MACE-MPA-0 (machine-learned potential) run on CdZn3S3Se (space group #156), neutral missing sulfur atom (next to 3 Cd and 1 Zn), 32-atom cell, from the pure elements finished: formation energy = 2.4 eV
DFT (r2SCAN) run on Sc2PtSn (space group #11), neutral antisite platinum on the tin sublattice, 32-atom cell, from the pure elements finished: formation energy = -0.6 eV
WC run on La2Pt4ZnGa3 (space group #115), neutral missing platinum atom (site 3 of 3), 30-atom cell, from the pure elements (remark: doubtful: it includes the strain energy of another functional's geometry) finished: formation energy = 2.3 eV
r2SCAN+SOC run on In12GaSn3 (space group #123), neutral missing indium atom (site 1 of 5), 32-atom cell, from the pure elements (remark: doubtful: it includes the strain energy of another functional's geometry) finished: formation energy = 0.1 eV
DFT (PBEsol) run on Mg5Sc3 (space group #139), neutral missing scandium atom (14-fold site), 32-atom cell, Mg-rich finished: formation energy = 1.1 eV
DFT (r2SCAN) run on Mn3FeNi12 (space group #65), neutral missing nickel atom (site 4 of 5), 32-atom cell, from the pure elements finished: formation energy = 2.1 eV
r2SCAN+SOC run on PbCd2Se3 (space group #15), neutral fluorine interstitial defect, 36-atom cell, from the pure elements (remark: doubtful: it includes the strain energy of another functional's geometry) finished: formation energy = -1.9 eV
r2SCAN+D3(BJ)-ATM run on TaNb4Cu4Si4 (space group #87), neutral missing niobium atom, 26-atom cell, from the pure elements finished: formation energy = 3.9 eV
r2SCAN+D3(BJ) run on YSnSe2O (space group #129), neutral missing selenium atom (4-fold site), 30-atom cell, from the pure elements finished: formation energy = 1.5 eV
rMS-RPBEl run on NaBa3Ru2O9 (space group #164), neutral antisite sodium on the barium sublattice (site 1 of 2), 30-atom cell, from the pure elements (remark: doubtful: it includes the strain energy of another functional's geometry) finished: formation energy = 3.6 eV
DFT (PBEsol) run on NiAg4Al5 (space group #6), neutral antisite nickel on the aluminum sublattice (site 1 of 5), 40-atom cell, from the pure elements finished: formation energy = -0.4 eV
rev-vdW-DF2 run on TaW3S3Se5 (space group P3m1), neutral H interstitial, 36-atom cell, from the pure elements finished: formation energy = -0.7 eV